In$_3$Al$_2$As$_4$P (Imm2, orthorhombic) by PBE → mean atomic volume 26.4 Å3/atom
CoAg (P$\bar{6}$m2, hexagonal) by MACE-MPA-0 (machine-learned potential) → mean atomic volume 14.7 Å3/atom